Computed values

SF4 (Fdd2) by HSE06+D3 -> computed least direct gap 6.87 eV, density 2.16 g/cm³, energy above competing phases 65 meV/atom
Cd₃Na₂O₆Sn (No. 70) by HSE -> computed least direct gap 2.38 eV, density 6.58 g/cm³, energy above competing phases 31 meV/atom
BiLiO₈Te₂ (No. 15) by HSE -> computed least direct gap 2.83 eV
Hg7Ge5F18 (P321) by r2SCAN+D4 -> computed least direct gap 0.26 eV
LuBO₃ (lutetium orthoborate) (No. 15) by HSE -> computed least direct gap 7.41 eV
MgSb₂ (No. 14) by HSE -> computed least direct gap 1.22 eV
InSbTe (No. 62) by HSE -> computed least direct gap 0.77 eV
BBa₃N₃ (No. 63) by HSE -> computed least direct gap 1.99 eV
Al₂LaN₃ (No. 36) by HSE -> computed least direct gap 2.94 eV, computed band gap with spin-orbit coupling 2.76 eV
GeKSb (No. 160) by HSEsol -> computed least direct gap 0.96 eV, density 4.15 g/cm³, energy above competing phases 39 meV/atom
As₅B₆Cs (No. 12) by HSE -> computed least direct gap 2.12 eV, density 3.70 g/cm³, energy above competing phases -21 meV/atom
B₂BeCN₄ (No. 121) by HSE -> computed least direct gap 5.58 eV
AgSi2P3 (Cmc21) by HSE06+D3 -> computed least direct gap 1.83 eV, density 3.80 g/cm³, energy above competing phases 50 meV/atom
As₄Ba₃KV (No. 218) by HSE -> computed least direct gap 1.39 eV
BiNSe₂Th (No. 129) by HSE -> computed least direct gap 1.04 eV, density 8.15 g/cm³, energy above competing phases 17 meV/atom
CsRbWO2F4 (Ama2) by HSE -> computed least direct gap 5.85 eV, computed band gap with spin-orbit coupling 5.71 eV
BaO₆PbTi₂ (No. 186) by r2SCANh -> computed least direct gap 3.69 eV, computed band gap with spin-orbit coupling 3.43 eV, density 6.83 g/cm³, energy above competing phases 27 meV/atom
SrSe3 (P-421m) by HSE -> computed least direct gap 2.04 eV
Ga₅P₆RbSn (No. 156) by HSE -> computed least direct gap 1.33 eV, density 4.16 g/cm³, energy above competing phases 26 meV/atom
Bi₂ORb₆ (No. 148) by HSE -> computed least direct gap 0.62 eV
KMgAlAs2 (P2/m) by HSE -> computed least direct gap 1.70 eV, density 3.14 g/cm³, energy above competing phases -22 meV/atom
I₆InNb₃Te₂ (No. 156) by HSE -> computed least direct gap 0.96 eV
As₂Mg (No. 98) by HSE -> computed least direct gap 1.49 eV
HfO₆Te₂ (No. 14) by r2SCAN+rVV10 -> computed least direct gap 3.94 eV
Ba₅F₁₉Nd₃ (No. 160) by HSE (remark: 4f levels left out) -> computed least direct gap 8.93 eV, computed band gap with spin-orbit coupling 8.92 eV
Mo₈O₂₆Zr (No. 2) by r²SCAN -> computed least direct gap 1.96 eV
In₄K₃Na₃O₁₂Sc₂ (No. 164) by HSE -> computed least direct gap 3.84 eV
Cs₂N₄O₃ (No. 26) by HSE -> computed least direct gap 3.85 eV, computed band gap with spin-orbit coupling 3.75 eV
AuCdCuSiTe₄ (No. 82) by HSE06+D3 -> computed least direct gap 1.18 eV, density 6.77 g/cm³, energy above competing phases 28 meV/atom
CHf₃KN₄Y (No. 166) by HSE -> computed least direct gap 1.62 eV
Ga₂Se₂Te₂Zn (No. 5) by HSE -> computed least direct gap 1.88 eV
C₈MgSi₈ (No. 187) by GGA-PBEsol -> computed least direct gap 2.73 eV